Calculated properties

At the revPBE level, hexagonal Al4Ag [P-6m2] (biaxially strained by -2% in the (11-20) plane) shows a DOS near EF (about ±0.2 eV) of 0.371 states/eV per atom. At the LDA level, GeSi4C4Sn [P3m1] (+1% biaxial strain in the (10-10) plane) shows a DOS near EF (about ±0.2 eV) of 0.104 states/eV per atom. At the PBE level, a freestanding sheet of ordered NbSe1.5S0.5 shows a DOS near EF (about ±0.2 eV) of 0.854 states/eV per atom. According to AM05, A15 V3Si [Pm-3n] has a DOS near EF (about ±0.2 eV) of 1.507 states/eV per atom. According to rev-vdW-DF2, monoclinic ordered W0.75Mo0.25 [P2/m] (biaxially strained by -2.4% in the (100) plane) has a DOS near EF (about ±0.2 eV) of 0.495 states/eV per atom and a mean Fermi velocity ⟨vF⟩ of 7.443 10⁵ m/s. At the PBEsol level, Cd2ZrHfO6 [P4/mmm] (on the lattice of Cd2ZrTiO6) (remark: doubtful) shows a DOS near EF (about ±0.2 eV) of 0.054 states/eV per atom. According to TPSS, orthorhombic ordered ZrSi0.5Ge0.5 [Pmn2_1] has a DOS near EF (about ±0.2 eV) of 0.233 states/eV per atom. At the PBE level, rhombohedral Cr2GaCuSe6 [R3] shows a DOS near EF (about ±0.2 eV) of 0.345 states/eV per atom, a spin polarisation of the electronic states near the Fermi level of 53.12 % and a maximum site-projected spin moment of 2.757 μB. At the PBEsol level, AuNi2Sn [P-6m2] (on the lattice of AuCu2Sn) shows a DOS near EF (about ±0.2 eV) of 0.640 states/eV per atom and a mean Fermi velocity ⟨vF⟩ of 3.906 10⁵ m/s. At the PBEsol level, Ba2NiCdC6 [Fm-3m] (remark: doubtful) shows a DOS near EF (about ±0.2 eV) of 0.881 states/eV per atom and a maximum site-projected spin moment of 0.398 μB. At the r2SCAN level, monoclinic RhSi [P2_1/c] (biaxially strained by -0.5% in the (100) plane) (remark: doubtful) shows a DOS near EF (about ±0.2 eV) of 0.078 states/eV per atom. At the PW91 level, RuRhCo2 [P3m1] (+1.5% biaxial strain in the (0001) plane) shows a DOS near EF (about ±0.2 eV) of 1.066 states/eV per atom, a mean Fermi velocity ⟨vF⟩ of 3.587 10⁵ m/s, a spin polarisation of the electronic states near the Fermi level of -10.78 % and a maximum site-projected spin moment of 1.694 μB. At the PBEsol level, SrCuO2 [Cmcm] shows a DOS near EF (about ±0.2 eV) of 0.177 states/eV per atom. At the rVV10 level, hexagonal TaFeSe2Te2 [P-6m2] shows a DOS near EF (about ±0.2 eV) of 0.625 states/eV per atom, a spin polarisation of the electronic states near the Fermi level of -6.76 % and a maximum site-projected spin moment of 1.872 μB. At the LDA (VWN) level, trigonal BiGaInCl [P3m1] shows a DOS near EF (about ±0.2 eV) of 0.335 states/eV per atom. At the r2SCAN level, trigonal W3Ta2C2N3 [P3m1] (biaxially strained by +1% in the (0001) plane) shows a DOS near EF (about ±0.2 eV) of 0.155 states/eV per atom.